Computed values

| Formula | Symmetry | System | Theory | Remark | CBM effective mass [mₑ] |
|---|---|---|---|---|---|
| BN (boron nitride) | No. 187 | - | HLE16 | doubtful | 1.44 |
| scheelite SrWO4 | I41/a | - | r²SCAN | - | 3.01 |
| tetragonal zirconia | - | +0.75% shear deformation between [100] and [001] | TASK | - | 0.86 |
| C<sub>18</sub>H<sub>10</sub>Cl<sub>2</sub>O<sub>2</sub>S<sub>2</sub> | No. 2 | -2.4% uniaxial strain parallel to [100] | LDA | doubtful | 7.31 |
| C6H8N8O8 | C2/m | at 1.5 GPa | rVV10 | - | 1.37 |
| RaCaScNbO<sub>6</sub> | No. 216 | - | HSE | doubtful | 0.63 |
| lead cadmium selenide (PbCd<sub>2</sub>Se<sub>3</sub>) | No. 11 | - | GGA-PBEsol | doubtful: the gap is so narrow that the bands may be inverted | 0.16 |
| Li<sub>2</sub>AgAsI<sub>6</sub> | No. 148 | under 6 GPa pressure | r²SCAN | doubtful | 0.41 |
| yttrium silver selenide (YAgSe<sub>2</sub>) | No. 12 | -1.5% isotropic strain within the (100) plane | GGA-PBEsol | - | 0.88 |
| C<sub>6</sub>Al<sub>2</sub>Cl<sub>10</sub>N<sub>2</sub>S<sub>4</sub> | No. 2 | under 0.5 GPa pressure | LDA | - | 1.40 |
| Cu2SiSe3 | P21/c | +0.75% biaxial strain in the (001) plane | GGA-PBEsol | - | 0.12 |
| strontium lead telluride (SrPb<sub>5</sub>Te<sub>6</sub>) | No. 12 | - | GGA-PBEsol | - | 0.14 |
| Sc<sub>2</sub>GeO<sub>5</sub> | No. 15 | +2% strain along [010], no Poisson relaxation | HSE | - | 0.66 |
| LiFeBr2I2 | C2 | +1.5% biaxial strain in the (001) plane, other dimensions held | HSEsol | - | 8.03 |
| orthorhombic AgCNS | No. 58 | - | LDA | - | 0.83 |
| cadmium manganese sulfide (CdMnS<sub>2</sub>) | No. 8 | +1% (100) biaxial strain, out-of-plane dimension fixed | GGA-PBEsol | - | 0.24 |